Simulation summary

α-PbO2-type TiO2 with 1 Nd for Ti and 1 Ta for Ti in 8 formula units, lowest arrangement found, stress-free by r2SCAN+rVV10 (remark: this method missed its lab check; functionals give different forms of the rutile cell; the α-PbO2-type cell is partly reconstructed; these methods wrongly put other TiO2 phases below rutile; the α-PbO2-type cell's phonons weren't tested) → E_rel (rutile reference) -150.0 meV per formula unit
brookite TiO2 with 2 Er substituting for Ti and 1 O vacancy per 8 formula units, most stable of the configurations tested, unstressed by PBEsol (remark: the same calculation in r2SCAN+rVV10 missed its lab check; the brookite cell is partly reconstructed; these methods wrongly put other TiO2 phases below rutile; the brookite cell's phonons weren't tested) → E_rel (rutile reference) -150.1 meV per formula unit
brookite TiO2 with 2 La substituting for Ti and 1 O vacancy per 16 formula units, most stable of the configurations tested, unstressed by HSE06 on r2SCAN+rVV10 geometries (remark: the same calculation in r2SCAN+rVV10 missed its lab check; the rutile cell is partly reconstructed; the rutile cell can't hold a distortion that may lower it; the brookite cell is partly reconstructed; these methods wrongly put other TiO2 phases below rutile; the brookite cell's phonons weren't tested) → E_rel (rutile reference) -56.7 meV per formula unit
anatase cell of 8 TiO2 units with 2 Sc and 1 W occupying Ti positions, most stable of the configurations tested, unstressed by PBEsol (remark: the same calculation in r2SCAN+rVV10 missed its lab check; these methods wrongly put other TiO2 phases below rutile) → E_rel (rutile reference) -47.2 meV per formula unit
defective TiO2 (structure type α-PbO2) with 1 O missing and 2 Ti substituted by Gd in 12 f.u., most stable of the configurations tested, unstressed by r2SCAN+rVV10 (remark: this method missed its lab check; the rutile cell is partly reconstructed; the rutile cell can't hold a distortion that may lower it; the α-PbO2-type cell is partly reconstructed; these methods wrongly put other TiO2 phases below rutile; the α-PbO2-type cell's phonons weren't tested) → E_rel (rutile reference) -96.3 meV per formula unit
(Mg, W) co-doped TiO2 in the α-PbO2 structure (1 Mg and 1 W on Ti sites per 8 f.u.), most stable of the configurations tested, unstressed by LDA (remark: the same calculation in r2SCAN+rVV10 missed its lab check; these methods wrongly put other TiO2 phases below rutile; the α-PbO2-type cell's phonons weren't tested) → E_rel (rutile reference) -29.5 meV per formula unit
nitrogen-doped TiO2 (anatase) with oxygen vacancies (O sites per 8 f.u.: 2 substituted, 1 empty), most stable of the configurations tested, unstressed by PBEsol (remark: the same calculation in r2SCAN+rVV10 missed its lab check; these methods wrongly put other TiO2 phases below rutile) → E_rel (rutile reference) -120.6 meV per formula unit
anatase-type TiO2 with Sn occupying 6 of the Ti sites in 8 formula units, one quasi-random structure, cell and atomic positions fully optimized by HSE06 on r2SCAN+rVV10 geometries (remark: the same calculation in r2SCAN+rVV10 missed its lab check; these methods wrongly put other TiO2 phases below rutile) → E_rel (rutile reference) 102.5 meV per formula unit
anatase TiO2 with 2 Al for Ti and 2 interstitial Li in 8 formula units, lowest arrangement found, stress-free by HSE06 on r2SCAN+rVV10 geometries (remark: the same calculation in r2SCAN+rVV10 missed its lab check; these methods wrongly put other TiO2 phases below rutile) → E_rel (rutile reference) -126.7 meV per formula unit
anatase cell of 8 TiO2 units with 1 Mg and 2 Ta occupying Ti positions, most stable of the configurations tested, unstressed by PBEsol (remark: the same calculation in r2SCAN+rVV10 missed its lab check; these methods wrongly put other TiO2 phases below rutile) → E_rel (rutile reference) -42.0 meV per formula unit
brookite TiO2 with 1 Mg for Ti and 1 O vacancy in 16 formula units, lowest arrangement found, stress-free by PBEsol (remark: the same calculation in r2SCAN+rVV10 missed its lab check; these methods wrongly put other TiO2 phases below rutile; the brookite cell's phonons weren't tested) → E_rel (rutile reference) -31.4 meV per formula unit
(Al, Ta) co-doped TiO2 in the α-PbO2 structure (2 Al and 2 Ta on Ti sites per 8 f.u.), most stable of the configurations tested, unstressed by r2SCAN+rVV10 (remark: this method missed its lab check; these methods wrongly put other TiO2 phases below rutile; the α-PbO2-type cell's phonons weren't tested) → E_rel (rutile reference) -61.4 meV per formula unit
(Be, Sb) co-doped TiO2 in the α-PbO2 structure (1 Be and 2 Sb on Ti sites per 8 f.u.), most stable of the configurations tested, unstressed by r2SCAN+rVV10 (remark: this method missed its lab check; the rutile cell is partly reconstructed; the α-PbO2-type cell is partly reconstructed; these methods wrongly put other TiO2 phases below rutile; the α-PbO2-type cell's phonons weren't tested) → E_rel (rutile reference) -0.2 meV per formula unit
anatase TiO2 with 2 Y for Ti and 2 interstitial H in 8 formula units, lowest arrangement found, stress-free by r2SCAN+rVV10 (remark: this method missed its lab check; the anatase cell is partly reconstructed; these methods wrongly put other TiO2 phases below rutile) → E_rel (rutile reference) -38.9 meV per formula unit
anatase-type TiO2 with Hf occupying 6 of the Ti sites in 8 formula units, one quasi-random structure, cell and atomic positions fully optimized by HSE06 on r2SCAN+rVV10 geometries (remark: the same calculation in r2SCAN+rVV10 missed its lab check; these methods wrongly put other TiO2 phases below rutile) → E_rel (rutile reference) -79.9 meV per formula unit
anatase TiO2:In (2 In replacing Ti, 1 O vacancy, 8-formula-unit cell), most stable of the configurations tested, unstressed by PBEsol (remark: the same calculation in r2SCAN+rVV10 missed its lab check; the anatase cell is probably only metastable; the anatase cell is partly reconstructed; these methods wrongly put other TiO2 phases below rutile) → E_rel (rutile reference) -12.6 meV per formula unit
α-PbO2-structured TiO2 with 6 Ge replacing Ti for every 8 formula units, one quasi-random structure, cell and atomic positions fully optimized by r2SCAN+rVV10 (remark: this method missed its lab check; these methods wrongly put other TiO2 phases below rutile; the α-PbO2-type cell's phonons weren't tested) → E_rel (rutile reference) 27.0 meV per formula unit
anatase-type TiO2 with Sn occupying 1 of the Ti sites in 8 formula units, at equilibrium lattice parameters by LDA (remark: the same calculation in r2SCAN+rVV10 missed its lab check; these methods wrongly put other TiO2 phases below rutile) → E_rel (rutile reference) -3.5 meV per formula unit
α-PbO2-structured TiO2 with 1 Si replacing Ti for every 8 formula units, at equilibrium lattice parameters by HSE06 on r2SCAN+rVV10 geometries (remark: the same calculation in r2SCAN+rVV10 missed its lab check; these methods wrongly put other TiO2 phases below rutile; the α-PbO2-type cell's phonons weren't tested) → E_rel (rutile reference) -5.0 meV per formula unit
brookite TiO2 with 2 Sc substituting for Ti and 1 O vacancy per 16 formula units, most stable of the configurations tested, unstressed by PBEsol (remark: the same calculation in r2SCAN+rVV10 missed its lab check; the rutile cell can't hold a distortion that may lower it; these methods wrongly put other TiO2 phases below rutile; the brookite cell's phonons weren't tested) → E_rel (rutile reference) -42.3 meV per formula unit
anatase polymorph of TiO2 doped substitutionally with 1 Sc (for Ti) and interstitially with 1 Li per 8 formula units, most stable of the configurations tested, unstressed by r2SCAN+rVV10 (remark: this method missed its lab check; these methods wrongly put other TiO2 phases below rutile) → E_rel (rutile reference) -30.8 meV per formula unit
anatase cell of 8 TiO2 units with 1 Ga and 1 V occupying Ti positions, most stable of the configurations tested, unstressed by PBEsol (remark: the same calculation in r2SCAN+rVV10 missed its lab check; these methods wrongly put other TiO2 phases below rutile) → E_rel (rutile reference) -19.0 meV per formula unit
(Y, Cl) co-doped anatase TiO2 (2 Y_Ti + 2 Cl_O in 8 f.u.), most stable of the configurations tested, unstressed by PBEsol (remark: the same calculation in r2SCAN+rVV10 missed its lab check; functionals give different forms of the anatase cell; these methods wrongly put other TiO2 phases below rutile) → E_rel (rutile reference) -7.7 meV per formula unit
anatase cell of 16 TiO2 units with Mg occupying 1 of the Ti sites and 1 of the interstitial sites, most stable of the configurations tested, unstressed by PBEsol (remark: the same calculation in r2SCAN+rVV10 missed its lab check; the rutile cell can't hold a distortion that may lower it; these methods wrongly put other TiO2 phases below rutile) → E_rel (rutile reference) -41.5 meV per formula unit
anatase-type TiO2 with Te occupying 2 of the Ti sites in 8 formula units, one quasi-random structure, cell and atomic positions fully optimized by PBEsol (remark: the same calculation in r2SCAN+rVV10 missed its lab check; these methods wrongly put other TiO2 phases below rutile) → E_rel (rutile reference) -71.3 meV per formula unit
Si-doped brookite TiO2 (1 Si on Ti sites per 16 f.u.), at equilibrium lattice parameters by HSE06 on r2SCAN+rVV10 geometries (remark: the same calculation in r2SCAN+rVV10 missed its lab check; these methods wrongly put other TiO2 phases below rutile; the brookite cell's phonons weren't tested) → E_rel (rutile reference) -33.6 meV per formula unit
anatase cell of 8 TiO2 units with 4 Ga and 4 Ta occupying Ti positions, most stable of the configurations tested, unstressed by PBEsol (remark: the same calculation in r2SCAN+rVV10 missed its lab check; these methods wrongly put other TiO2 phases below rutile) → E_rel (rutile reference) -8.7 meV per formula unit
(Bi, F) co-doped anatase TiO2 (1 Bi_Ti + 1 F_O in 8 f.u.), most stable of the configurations tested, unstressed by r2SCAN+rVV10 (remark: this method missed its lab check; these methods wrongly put other TiO2 phases below rutile) → E_rel (rutile reference) -39.8 meV per formula unit
anatase TiO2:B (2 B replacing Ti, 1 O vacancy, 12-formula-unit cell), most stable of the configurations tested, unstressed by HSE06 on r2SCAN+rVV10 geometries (remark: the same calculation in r2SCAN+rVV10 missed its lab check; the rutile cell is partly reconstructed; the rutile cell can't hold a distortion that may lower it; these methods wrongly put other TiO2 phases below rutile) → E_rel (rutile reference) -69.7 meV per formula unit
(Ga, Ta) co-doped TiO2 in the α-PbO2 structure (3 Ga and 3 Ta on Ti sites per 8 f.u.), one quasi-random structure, cell and atomic positions fully optimized by HSE06 on r2SCAN+rVV10 geometries (remark: the same calculation in r2SCAN+rVV10 missed its lab check; these methods wrongly put other TiO2 phases below rutile; the α-PbO2-type cell's phonons weren't tested) → E_rel (rutile reference) 2.7 meV per formula unit
brookite TiO2 with 4 La for Ti and 2 O vacancies in 8 formula units, most stable of the configurations tested, unstressed by HSE06 on r2SCAN+rVV10 geometries (remark: the same calculation in r2SCAN+rVV10 missed its lab check; the rutile cell is probably only metastable; the rutile cell is partly reconstructed; the brookite cell is probably only metastable; the brookite cell is partly reconstructed; these methods wrongly put other TiO2 phases below rutile; the brookite cell's phonons weren't tested) → E_rel (rutile reference) -144.8 meV per formula unit
(In, Cl)-codoped TiO2 in the α-PbO2 structure (2 In_Ti + 2 Cl_O in 8 f.u.), most stable of the configurations tested, unstressed by PBEsol (remark: the same calculation in r2SCAN+rVV10 missed its lab check; the α-PbO2-type cell is partly reconstructed; these methods wrongly put other TiO2 phases below rutile; the α-PbO2-type cell's phonons weren't tested) → E_rel (rutile reference) 12.3 meV per formula unit